{"formula": "cubic GaP", "case": "point defect Ru_Ga, charge +1, atom: P with 1 Ru at 2.27 Å and 3 Ga at 2.41 Å, 2.3 Å from the defect", "xc": "r2SCAN", "P Bader charge q (ground state) [e]": -0.57, "change in P Bader charge relative to the perfect crystal [e]": 0.23}
{"formula": "VSi2", "sg": "P6222, #180", "case": "interstitial phosphorus (P_i) diffusion, P replacing Si by kick-out, maximum-energy transition state for long-range migration in all three dimensions, coordination of P: 5 Si + 5 V, host Si shifted off lattice sites", "xc": "r2SCAN", "partial charge on phosphorus from Bader analysis [e]": -1.26, "volume of the P atom's Bader basin [Å^3]": 15.6}